DFT results

BeHgZn₃Te₅(100) in Imm2, No. 44, 8.5 Å film by MACE-MPA-0 (machine-learned potential) -> surface energy γ 0.18 J m⁻²
(10-10)-oriented Sc<sub>2</sub>HfB<sub>6</sub> surface in #191, t<sub>film</sub> = 14.1 Å by r²SCAN+SOC (remark: doubtful: it includes the strain energy of another functional's geometry) -> surface energy γ 3.14 J m⁻²
(010)-oriented Bi<sub>2</sub>Se<sub>2</sub>Te surface in #71, t<sub>film</sub> = 8.7 Å by HSE06 -> surface energy γ 0.21 J m⁻²
CsLiPbSe2 in C2/m, (110) surface, 8.6 Å film by r2SCAN -> surface energy γ 0.24 J m⁻²
sodium chromate(VI) (Na<sub>2</sub>CrO<sub>4</sub>) in #121, (100) surface plane, t<sub>film</sub> = 8.3 Å by HSE12s (remark: doubtful: it includes the strain energy of another functional's geometry) -> surface energy γ 0.30 J m⁻²
(100)-oriented Pt<sub>3</sub>Si surface in #62, t<sub>film</sub> = 13.8 Å by BEEF-vdW (remark: doubtful: it includes the strain energy of another functional's geometry) -> surface energy γ 1.69 J m⁻²
(010)-oriented La<sub>4</sub>N<sub>2</sub>SSe<sub>2</sub> surface in #12, t<sub>film</sub> = 6.0 Å by PET-OMat-S (machine-learned potential) -> surface energy γ 0.95 J m⁻²
Sc3CoCu2 in Cmmm, (010) surface, 13.4 Å film by SevenNet-0 (machine-learned potential) -> surface energy γ 0.99 J m⁻²